DFT results

Co4PdPt3 [Cm] was studied in DFT (PBEsol), where its mean distance from Pt to its 13 nearest neighbours equals 2.694 Å and its mean distance from Pd to its 13 nearest neighbours equals 2.696 Å.